We ran MACE-MPA-0+D3(BJ) (machine-learned potential) on SiGe3O8 (P1) (remark: doubtful) and found that its energy of mixing ΔE_mix (reference states: SiO2 and GeO2, both in space group I-4) is 7.013 meV per atom.